crystal & symmetry & system & theory & remark & result \\
\hline
double perovskite Ba$_2$YOsO$_6$ (110) & - & 5.9 Å thick & GGA-PBEsol & not the ground state & work function φ 2.96 eV \\
scandium digermanide & No. 15 & neutral Ge vacancy (V$_\text{Ge}$) (site 2 of 3), supercell size: 48 atoms, chemical potential limit: Ge-rich & r2SCAN+D3(BJ)-ATM & doubtful: it includes the strain energy of another functional's geometry & energy of formation 1.41 eV \\